First-principles data

Within ωB97M-V//r2SCAN+rVV10, MoO2Cl2 on a free-standing MoS2 monolayer (0.72 intact molecules per nm²) (remark: not checked against measurements) is found to have an Ead (negative values indicate attraction to the surface) of -0.49 eV.
The reaction 1/2 Br2(g) → Br(surface) on Br/Si(100), coverage 8.5 Br nm⁻², adsorbed on the clean p(2×2) buckled-dimer reconstruction (cell area 1.18 nm²) was studied in rev-vdW-DF2//r2SCAN+rVV10 (remark: r2SCAN+rVV10 missed its lab check on metals; a rebuilt layer, which a real surface needn't reach), where its mean ΔE_rxn from zero up to this coverage equals -1.83 eV and its incremental reaction energy, averaged from 6.8 per nm² up to this coverage equals -0.21 eV.
a vacuum-separated HfO2 (011) slab containing 8 cation planes and constructed from the non-centrosymmetric orthorhombic structure (space group Pca2_1) (polar axis c, in-plane lattice relaxed, with areas as cut, with 1 × (OH⁻ added on the positive face and H⁺ added on the negative face) per 37 Å² cell) was studied in r2SCAN on r2SCAN+rVV10 geometries (remark: not checked against measurements; rough, as the bare film leaves this phase), where its H2O adsorption energy per pair of charges placed on the faces, relative to the clean slab (negative if exothermic) equals 0.293 eV.
V_O near the Al2O3/Al0.25Ga0.75N(0001) interface (1.7 Å deep in a-Al2O3 on N-face Al0.25Ga0.75N (000-1), interface 2, 3 Al neighbours) was studied in HSE06 hybrid DFT (remark: one site in one model; the defect moves or rebonds away from this site; a lower structure may be missing; this method missed its lab check; includes rebonding), where its offset ΔQ of the potential energy minima in the configuration coordinate diagram, +2/0 equals 8.2 amu^½ Å.
the GeHCl⁻ + H dissociation channel of electron attachment to an isolated GeH2Cl molecule was studied in ωB97M-V//ωB97X-D3(BJ) (remark: not checked against measurements), where its thermodynamic threshold energy at 0 K equals 0.60 eV.
Within r2SCAN + Landauer transport, asymmetric CSL boundary of fcc Cu with an O interstitial, Σ75, 52.2°, (3 -4 0)/(2 -11 10) (site no. 1 of 96 in order of increasing energy from a machine-learning potential, 1.04 solutes per nm²) (remark: this method missed its lab check on pure metals' clean boundaries; may depend on the cell's size) is found to have a RA_doped − RA_clean of 0.084 fΩ m², an ASR (area-specific resistance) of 0.280 fΩ m², a mean electron reflection probability of 24.6 % and a conductance per area from the Landauer formula of 0.8805 ×10¹⁵ S/m².
The reaction Mo(PhEt)2 → C16H19Mo* + H* (by C-H scission; Mo(PhEt)2 = bis(ethylbenzene)molybdenum) at a full inhibitor layer of ethanol (bound by EtOH → C2H5O* + ½ H2; 6.7 per nm²), less one molecule per cell, on bare W(110) (1.48 nm² cell) was studied in r2SCAN+rVV10 (remark: an unconfirmed saddle; the inhibitors move aside, over an unknown barrier; the reference layer relaxed to a lower form), where its partial charge of the reacting C atom at the transition state from Bader analysis equals -0.24 e and its partial charge of the reacting H atom at the transition state from Bader analysis equals -0.20 e.
Within RPBE//r2SCAN+rVV10, the reaction 1/2 I2(g) → I(surface) on I-adsorbed Ag(111) (θ = 10.4 I/nm², initially adsorbate-free surface) (cell area 0.86 nm²) (remark: r2SCAN+rVV10 missed its lab check; a rebuilt layer, which a real surface needn't reach) is found to have a mean ΔE_rxn from zero up to this coverage of -0.60 eV and an incremental reaction energy, averaged from 7.0 per nm² up to this coverage of -0.50 eV.
Within HSE06-D3//r2SCAN+rVV10, SiHCl3 on the clean bixbyite Y2O3(111) surface (coverage 0.52 per nm², reacted: split into SiHCl2 (on O) and Cl (on Y), 1 Si-Cl bond opened) (remark: not checked against measurements; other products may be lower) is found to have a reactive adsorption energy from the gas (negative if exothermic) of -4.22 eV.
Within r2SCAN meta-GGA, an interstitial fluorine impurity at the [001]-axis Σ5 (310) symmetric tilt boundary in Cu3Au-type Al3Sc (0.95 solutes per nm² of boundary) is found to have a minimum F–Al separation of 1.88 Å, a minimum F–Sc separation of 2.13 Å and an expansion normal to the boundary relative to the clean boundary of 0.05 Å.
Within r2SCAN+rVV10, Ni on Se's site in free-standing monolayer 1T-PtSe2 (remark: depends on the cell's size; not checked against measurements) is found to have a formation energy when neutral (from fcc Ni and solid Se) of 2.21 eV.
the CHBrI⁻ + F dissociation channel of electron attachment to an isolated CHFBrI molecule was studied in PBE0-D3(BJ)//ωB97X-D3(BJ) (remark: not checked against measurements), where its thermodynamic threshold energy at 0 K equals 2.73 eV.
Si-site Sb (Sb_Si) in zincblende carborundum (charge state +1, free-carrier scattering neglected, defect concentration 1 × 10²⁰ cm⁻³) was studied in PBEsol (partly with r2SCAN force constants) + T-matrix and Boltzmann transport (remark: the same calculation in r2SCAN missed its lab check on dopants that give free carriers; the defect's scattering is probably a little low; from a small supercell, whose images affect the defect strongly), where its mode-averaged phonon-defect scattering rate at ν = 2 THz equals 1.3 ns⁻¹, its mode-averaged phonon-defect scattering rate at ν = 3 THz equals 13 ns⁻¹, its mode-averaged phonon-defect scattering rate at ν = 4 THz equals 160 ns⁻¹, its mode-averaged phonon-defect scattering rate at ν = 6 THz equals 150 ns⁻¹, its mode-averaged phonon-defect scattering rate at ν = 8 THz equals 75 ns⁻¹ and its mode-averaged phonon-defect scattering rate at ν = 12 THz equals 60 ns⁻¹.
Within harmonic transition-state theory on r2SCAN+rVV10//rev-vdW-DF2, the bond-breaking step that turns adsorbed AlH2I into adsorbed AlH2 plus iodine adatom on Al/Ni-terminated NiAl(110) (remark: the same calculation in rev-vdW-DF2 missed its lab check on barriers) is found to have a 200 °C forward rate constant, log10(k/s⁻¹) of 12.0, a 300 °C forward rate constant, log10(k/s⁻¹) of 12.1, a 400 °C forward rate constant, log10(k/s⁻¹) of 12.2, a log10 of the reverse rate coefficient in s⁻¹ per surface site at 300 °C, for unit coverages of the reacting species of 10.0 and a log10 of the reactive sticking probability at 300 °C of 0.0.
Within scalar-relativistic CCSD(T), an isolated neutral Na–Mn atom pair (lowest electronic state found, relative to the separated-atom limit) (remark: not checked against measurements) is found to have an interaction energy at a separation of 0.15 Å of 9540.8 eV, an interaction energy at a separation of 0.2 Å of 5430.1 eV, an interaction energy at a separation of 0.25 Å of 3405.4 eV, an interaction energy at a separation of 0.3 Å of 2306.1 eV, an interaction energy at a separation of 0.35 Å of 1597.9 eV and an interaction energy at a separation of 0.4 Å of 1101.9 eV.
An O atom (neighbours Zn at 1.97 Å (which has 4 O), Zn at 2.08 Å (4 O), In at 2.11 Å (5 O)) in amorphous In-Ga-Zn-O (In:Ga:Zn = 1:3:6) (quenched structure 3, no defects, broadening of 1 eV, energy axis shifted so the ZnO peak matches experiment) was studied in LAK with a full core hole on r2SCAN geometries (remark: such values missed their lab check; a learned potential made the glass), where its O K-edge XANES onset energy at σ = 0.25 Mb equals 531.05 eV, its center of mass of the O K-edge XAS spectrum between 528 and 548 eV equals 538.11 eV, its O K-edge NEXAFS peak position (1st of 4) equals 532.9 eV, its O K-edge NEXAFS peak energy (2nd peak out of 4) equals 536.5 eV, its energy of the 3rd of 4 peaks in the O K-edge XAS spectrum equals 539.7 eV and its O K-edge XAS peak position (4th of 4 peaks) equals 542.4 eV.